DFT results

Calculations on Y4SbP2Se (P2/m, #10) with r2SCAN meta-GGA yield a density of electronic states g(E) within roughly 0.2 eV on either side of the Fermi level of 0.239 states/eV per atom.
Calculations on chalcopyrite zinc silicon nitride (+1.2% biaxial strain in the (001) plane) with DFT (PBEsol) yield a calculated energy gap of 3.2 eV.
Calculations on KSe (dipotassium diselenide) (P63/mmc, #194) (on the lattice of KTe) with HSE06 hybrid DFT yield a wavenumber of the lowest-lying optical phonon at the Brillouin zone centre (negative if imaginary) of 20.83 cm^-1.
With r2SCAN+rVV10, we obtain for CuNiCrS4 (I222) a mean interatomic distance between nickel and its 4 nearest neighbouring atoms of 2.173 angstrom.
With HSE06 hybrid DFT, we obtain for Ti2Si3 (P63/mmc) a calculated energy gap of 0.0 eV.
Calculations on NaRhS2 (R-3m, #166) with PET-MAD-S 1.6 (machine-learned potential) yield an atomic volume of 18 A^3/atom.
Calculations on Mg6SeS5 (P-62m, #189) with HLE16 yield a mean electronic dielectric constant ε∞ of 4.674, a static refractive index n(0) averaged over directions of 2.162 and a linear birefringence (e-ray index minus o-ray index) of -0.013.
With vdW-DF-cx, we obtain for VRuSi (P63/mmc, #194) a density of electronic states g(E) within roughly 0.2 eV on either side of the Fermi level of 0.705 states/eV per atom.
With r2SCAN meta-GGA, we obtain for SnGe4Si (Imm2, #44) (at 3 GPa) a unit cell dimension a of 4.027 angstrom, a b lattice parameter of 4.038 angstrom, a c lattice constant of 17.18 angstrom, a ρ of 5.197 g/cm^3 and an average distance from each atom to its closest neighbor of 2.446 angstrom.
With r2SCAN meta-GGA, we obtain for InSnF5 (Immm, #71) (+1.5% biaxial strain in the (001) plane, other dimensions held) an average distance from each atom to its closest neighbor of 2.061 angstrom, a shortest bond length from F to its first coordination sphere of 1.938 angstrom and a longest F bond length in the first coordination shell of 2.091 angstrom.
With r2SCAN meta-GGA, we obtain for Ba2HgO2Cl2 (C2/m) (remark: without LO-TO splitting) a highest-frequency Γ mode without LO–TO splitting of 599 cm^-1.
With HSE06 hybrid DFT, we obtain for TlBiF4 (P4/mmm) an atomic volume of 18 A^3/atom.
With PET-OMAD-S (machine-learned potential), we obtain for Sc2O2Se (P-3m1) a bulk modulus of 134 GPa.
Calculations on Ga2BN2Sb (Cm) with DFT (PBEsol) yield a ρ of 5.516 g/cm^3, an average distance from each atom to its closest neighbor of 1.832 angstrom, a unit cell dimension a of 13.35 angstrom, a b lattice parameter of 2.903 angstrom, a c lattice constant of 4.813 angstrom and a lattice angle β of the conventional cell of 104.5 deg.
With PET-OMAD-S (machine-learned potential), we obtain for SrPtAl2Si (I4mm, #107) an atomic volume of 19 A^3/atom.
Calculations on CdMg3ZnS2Te3 (Cm, #8) with DFT-LDA yield a calculated lowest direct band-gap energy E_dir of 1.195 eV.
With GFN1-xTB (tight binding), we obtain for InGaPAs (Pmm2) a wavenumber of the lowest-lying optical phonon at the Brillouin zone centre (negative if imaginary) of 23.27 cm^-1.
Calculations on LiSn2Br5 (P-1, #2) (on the lattice of LiSn2Cl5) with DD-r2SCANH+SOC yield a calculated lowest direct band-gap energy E_dir of 3.057 eV.
Calculations on AcScF6 (R-3m) (at 8 GPa) with r2SCAN meta-GGA (remark: without LO-TO splitting) yield a highest-frequency Γ mode without LO–TO splitting of 610 cm^-1.
With optPBE-vdW, we obtain for In2AlGaPAs3 (Cm) a max. Γ phonon freq. (computed cell) of 367.6 cm^-1.
With r2SCAN+SOC, we obtain for Ta2MoN3 (R32, #155) an atomic volume of 11 A^3/atom.
Calculations on MnFe2Al (Fm-3m, #225) (on the lattice of MnFe2Ga) with HSE06 hybrid DFT yield a density of electronic states g(E) within roughly 0.2 eV on either side of the Fermi level of 0.623 states/eV per atom, a spin polarisation in the vicinity of the Fermi level of -63.89 % and a maximum site-projected spin moment of 4.012 μ_B.
Calculations on SrPbF6 (R-3m) with PBEsol+U (remark: doubtful: the cell is unstable against strain in DFT) yield an elastic stiffness constant C11 of 59.27 GPa, an elastic stiffness constant C12 of 70.18 GPa, an elastic stiffness constant C13 of 35.06 GPa, an elastic stiffness constant C33 of 123.1 GPa and an elastic stiffness constant C44 of 4.85 GPa.
Calculations on BaRh2GaAs (I4mm) (+1% biaxial strain in the (100) plane, other dimensions held) with DFT (PBEsol) yield a density of electronic states g(E) within roughly 0.2 eV on either side of the Fermi level of 0.304 states/eV per atom, an energy difference ΔE with respect to the unstrained lattice of 1.997 meV per atom and a mean biaxial stress (tension positive) of 1.552 GPa.
Calculations on LiCaBN2 (I-4m2, #119) with EV93 yield a mean electronic dielectric constant ε∞ of 3.033, a static refractive index n(0) averaged over directions of 1.741 and a linear birefringence (e-ray index minus o-ray index) of 0.202.
With MACE-MPA-0 (machine-learned potential), we obtain for YFe2GeSi (I4mm, #107) (+1.5% biaxial strain in the (001) plane, other dimensions held) (remark: without LO-TO splitting) a highest-frequency Γ mode without LO–TO splitting of 316 cm^-1.
Calculations on Cs3KRb2Au3F3 (Cm, #8) with PET-MAD-S 1.6 (machine-learned potential) yield a formation energy per atom of -1.5 eV per atom.
With DFT-LDA, we obtain for LaTaNbPt2 (I-4m2) a density of electronic states g(E) within roughly 0.2 eV on either side of the Fermi level of 1.329 states/eV per atom.
Calculations on Pb5Sb2OTe (P4/mmm, #123) with r2SCAN meta-GGA yield an atomic volume of 30 A^3/atom.
Calculations on PtPdAgSb (F-43m, #216) with RPA@r2SCAN yield a formation energy per atom of -0.3 eV per atom.
With r2SCAN meta-GGA, we obtain for Na3AgLi2Sb2 (P3m1, #156) a formation energy per atom of -0.5 eV per atom.
Calculations on CuMn2InS4 (I-42m, #121) with DFT (PBEsol) yield a polycrystalline P-wave velocity of 4.692 km/s, a transverse wave speed cT in a polycrystalline solid of 2.190 km/s and a Debye temperature from elastic constants of 270.5 K.